NiGe$_6$ in R$\bar{3}$m | r2SCAN meta-GGA | theoretical density: 5.82 g/cm^3 | E$_{compound}$ − E$_{competing}$ phases: 69 meV atom⁻¹ | crystal binding energy relative to isolated atoms: 4.00 eV atom⁻¹ | DOS at E$_F$: 0.20 per eV per atom
ZnScInSe$_4$ in P2$_1$/c | r2SCAN+rVV10 | theoretical density: 4.97 g/cm^3 | E$_{compound}$ − E$_{competing}$ phases: 16 meV atom⁻¹ | crystal binding energy relative to isolated atoms: 3.94 eV atom⁻¹
Nb$_4$P$_3$N in P6$_3$/mmc | r2SCAN+rVV10 | theoretical density: 6.89 g/cm^3 | E$_{compound}$ − E$_{competing}$ phases: 112 meV atom⁻¹ | crystal binding energy relative to isolated atoms: 6.40 eV atom⁻¹ | DOS at E$_F$: 0.31 per eV per atom
NaHgAs in Pnma | r2SCAN+rVV10 | theoretical density: 7.29 g/cm^3 | E$_{compound}$ − E$_{competing}$ phases: 14 meV atom⁻¹ | crystal binding energy relative to isolated atoms: 1.97 eV atom⁻¹ | DOS at E$_F$: 0.05 per eV per atom
CrTiO$_4$ in I4$_1$md | r2SCAN+U | theoretical density: 4.55 g/cm^3 | E$_{compound}$ − E$_{competing}$ phases: 52 meV atom⁻¹ | DOS at E$_F$: 0.04 per eV per atom
Cu2Ta2Se5 in P21 | r2SCAN+rVV10 | theoretical density: 7.36 g/cm^3 | E$_{compound}$ − E$_{competing}$ phases: 35 meV atom⁻¹ | crystal binding energy relative to isolated atoms: 4.96 eV atom⁻¹ | DOS at E$_F$: 0.22 per eV per atom
BaNiAlSi$_2$ in Pnma | r2SCAN meta-GGA | theoretical density: 4.47 g/cm^3 | E$_{compound}$ − E$_{competing}$ phases: 182 meV atom⁻¹ | crystal binding energy relative to isolated atoms: 4.29 eV atom⁻¹ | DOS at E$_F$: 0.38 per eV per atom
Mn$_2$VS$_4$ in P2$_1$/m | r2SCAN+rVV10 | theoretical density: 3.97 g/cm^3 | E$_{compound}$ − E$_{competing}$ phases: 17 meV atom⁻¹ | crystal binding energy relative to isolated atoms: 4.53 eV atom⁻¹ | DOS at E$_F$: 0.17 per eV per atom
Zn$_4$SnO$_5$ in Pmn2$_1$ | r2SCAN+rVV10 | theoretical density: 5.77 g/cm^3 | E$_{compound}$ − E$_{competing}$ phases: 39 meV atom⁻¹ | crystal binding energy relative to isolated atoms: 4.03 eV atom⁻¹
Y$_2$MgO$_4$ in Pnma | r2SCAN meta-GGA | theoretical density: 5.25 g/cm^3 | E$_{compound}$ − E$_{competing}$ phases: 155 meV atom⁻¹ | crystal binding energy relative to isolated atoms: 6.50 eV atom⁻¹
BiMnTeO$_6$ in P2$_1$/c | r2SCAN+U | theoretical density: 6.88 g/cm^3 | E$_{compound}$ − E$_{competing}$ phases: -20 meV atom⁻¹
Ti5Co2Pd13 in C2/m | r2SCAN meta-GGA | theoretical density: 10.02 g/cm^3 | E$_{compound}$ − E$_{competing}$ phases: 38 meV atom⁻¹ | crystal binding energy relative to isolated atoms: 4.87 eV atom⁻¹ | DOS at E$_F$: 0.36 per eV per atom